Simulation summary

AgMo7 (P4/mmm), neutral Ag monovacancy, simulation box of 32 atoms
functional: HSE12s
density of states within about 0.4 eV of the Fermi energy: 0.698 states/eV per atom

Cr3C2 (Cmcm), W substituting for Cr (site 1 of 2), 1 in 18
functional: HSE03+SOC
density of states within about 0.4 eV of the Fermi energy: 0.544 states/eV per atom

coesite (SiO2) (C2/c), Bi substituting for Si (site 2 of 2), 1 in 8
functional: r2SCAN
lattice parameter a: 7.198 Å
unit cell dimension b: 12.55 Å
cell length c: 7.209 Å
mean distance between the dopant and its 4 nearest neighbours: 2.099 Å
volumetric strain based on volume per atom: 4.661 %

Al2BaO7Sb2 (R32)
functional: HSE06+BSE
binding energy of the first direct exciton: 0.816 eV
lowest optically allowed excitonic transition energy: 3.840 eV
refractive index at 589 nm including excitonic effects: 2.011